Simulation summary

According to r²SCAN, monoclinic Sr12Au5N2 (C2/m) has a resistivity–mean free path product along the worst axis of 77.7 ×10⁻¹⁶ Ω m².

At the r²SCAN level, Pd3PtGe4 (Pm) shows a K0 of 141 GPa.

At the r2SCAN+rVV10 level, La4BBrCl4 (C2/m) shows an optical reflectivity R at 450 nm of 15 %, an optical reflectivity R at 550 nm of 18 %, an optical reflectivity R at 633 nm of 18 % and an optical reflectivity R at 650 nm of 18 %.

According to HSE06, rhombohedral Ba2PtGe (R3m) has a calculated VBM–CBM gap of 0.0 eV.

At the r²SCAN level, orthorhombic ScCu2Ga2 (Immm) shows a shear modulus of 55.6 GPa, an E-modulus of 142 GPa, a Poisson coefficient of 0.28, a mass density of 6.78 g/cc, a bulk modulus −V(∂P/∂V) of 103 GPa and a universal elastic anisotropy index of 1.2.

At the r2SCAN+U level, monoclinic ZnCrSnF6 (Cc) shows a closest Zn–F contact distance of 1.94 Å, a closest Cr–F contact distance of 1.96 Å and a closest Sn–F contact distance of 2.13 Å.

According to r2SCAN+rVV10, TlPbCuBr4 (P21/m) has an electric field gradient Vzz at Tl of -8.04 ×10²¹ V/m², an EFG asymmetry (Tl) of 0.56, an electric field gradient Vzz at Pb of 15.2 ×10²¹ V/m², an EFG asymmetry (Pb) of 0.66, an electric field gradient Vzz at Cu of 1.15 ×10²¹ V/m² and an EFG asymmetry (Cu) of 0.67.

At the r²SCAN level, trigonal Sr2PdZn6 (P-3m1) shows an electric field gradient Vzz at Sr of 0.76 ×10²¹ V/m², an EFG asymmetry (Sr) of 0.00, an absolute value of the nuclear quadrupole coupling constant of strontium of 5.64 MHz, a highest Sr NQR frequency of 0.940 MHz, an electric field gradient Vzz at Zn of -2.73 ×10²¹ V/m² and an EFG asymmetry (Zn) of 0.69.

At the r²SCAN level, monoclinic Sc5CCl8 (C2/m) shows an Im ε_inter at ħω = 0.5 eV of 4.5, an Im ε_inter at ħω = 0.75 eV of 5.0, an Im ε_inter at ħω = 1 eV of 3.0, an Im ε_inter at ħω = 1.25 eV of 1.7, an Im ε_inter at ħω = 1.5 eV of 0.70 and an Im ε_inter at ħω = 2 eV of 3.9.

At the r2SCAN+rVV10 level, monoclinic Ba3Sc2Bi4 (C2/m) shows a band-gap shift per unit pressure of -62.3 meV/GPa, a calculated band gap volume deformation potential of 1.67 eV, a calculated dE_g^dir/d ln V of 1.50 eV and a bulk modulus −V(∂P/∂V) of 26.8 GPa.

At the r2SCAN+U+rVV10 level, monoclinic CsFeH3CP2O10 (P21/c) shows an average Bader volume per Cs atom of 36.9 Å3, an average Bader volume per Fe atom of 7.5 Å3, an average Bader volume per H atom of 1.4 Å3, an average Bader volume per C atom of 5.1 Å3, an average Bader volume per P atom of 2.8 Å3 and an average Bader volume per O atom of 16.5 Å3.

At the r²SCAN level, monoclinic Ca2CuRuO6 (P21/c) shows a C44 of 97.7 GPa, a C55 of 77.2 GPa, a C66 of 64.6 GPa, a C15 of 4.9 GPa, a C25 of -0.7 GPa and a C35 of 1.0 GPa.

According to r²SCAN, hexagonal Ti5PtSb3 (P63/mcm) has a D(EF) with spin-orbit interaction of 0.60 per eV per atom.

At the r²SCAN level, RhVO4 (Pnc2) shows an electric field gradient Vzz at Rh of 3.32 ×10²¹ V/m², an EFG asymmetry (Rh) of 0.35, an electric field gradient Vzz at V of 6.03 ×10²¹ V/m², an EFG asymmetry (V) of 0.87, an absolute value of the nuclear quadrupole coupling constant of vanadium of 7.58 MHz and a highest V NQR frequency of 1.49 MHz.

According to r²SCAN, BaIrAgGe (P4/nmm) has a resistivity–mean free path product along the worst axis of 36.1 ×10⁻¹⁶ Ω m².

According to r²SCAN, CeCuOTe (P21/m) has an O 2p orbital occupancy per atom of 4.7, a mean energy of the filled oxygen 2p states measured from the valence band edge of -4.80 eV, a Te 5s orbital occupancy per atom of 1.7, a mean energy of the filled tellurium 5s states measured from the valence band edge of -12.36 eV, a Te 5p orbital occupancy per atom of 4.7 and a mean energy of the filled tellurium 5p states measured from the valence band edge of -3.89 eV.